When NbMnAl (space group P63/mmc) (no spin) is calculated with HSE06, the average volume per atom is 14 Å^3/atom. We ran PET-OMat-S (machine-learned potential) on MnPtTe (space group R3m) ([1-100] axis strained uniaxially by -1%) and found that its average volume per atom is 21 Å^3/atom. We ran MACE-MPA-0 (machine-learned potential) on CrMoN<sub>2</sub> (space group Cm) and found that its average volume per atom is 9 Å^3/atom. We ran rev-vdW-DF2 on GeP<sub>4</sub>S<sub>7</sub> (space group P-3m1) and found that its average volume per atom is 18 Å^3/atom. When In<sub>7</sub>NAs<sub>6</sub> (space group R3m) (ε<sub>biax</sub> = +0.8% in the (0001) plane) is calculated with MACE-MPA-0 (machine-learned potential), the average volume per atom is 28 Å^3/atom. We ran HSE06 on Ca4Ni4Al (space group C2/m) and found that its average volume per atom is 21 Å^3/atom. We ran PBEsol on In4GaB2P7 (space group Imm2) (+2% biaxial strain in the (010) plane) and found that its average volume per atom is 21 Å^3/atom. We ran optB88-vdW on AuInO<sub>2</sub> (space group P6<sub>3</sub>/mmc) and found that its average volume per atom is 15 Å^3/atom. We ran r²SCAN on ZnHgSeTe (space group P3m1) and found that its average volume per atom is 29 Å^3/atom. When Sr<sub>3</sub>SnHf<sub>2</sub>O<sub>9</sub> (space group P4/mmm) (at p = 1.5 GPa) is calculated with PET-MAD-S 1.6 (machine-learned potential), the average volume per atom is 14 Å^3/atom. When AuCuIn<sub>2</sub>Se<sub>2</sub>Te<sub>2</sub> (space group C2) is calculated with PET-OMAD-S+D3(BJ) (machine-learned potential), the average volume per atom is 27 Å^3/atom. We ran CHGNet 0.3.0 (machine-learned potential) on Pb<sub>2</sub>MnReO<sub>6</sub> (space group Fm-3m) and found that its average volume per atom is 14 Å^3/atom.